{"formula": "orthorhombic MgOHBr", "sg": "Pnma", "xc": "r2SCAN+rVV10", "net spin moment [Bohr magnetons per atom]": 0.00}
{"formula": "orthorhombic MgLi4Te3", "sg": "Ibca", "xc": "r²SCAN", "net spin moment [Bohr magnetons per atom]": 0.00}
{"formula": "RbBaNbS4", "sg": "Pnma", "xc": "r²SCAN", "net spin moment [Bohr magnetons per atom]": 0.00}
{"formula": "E-phase NiTiSi", "xc": "r²SCAN", "net spin moment [Bohr magnetons per atom]": 0.00}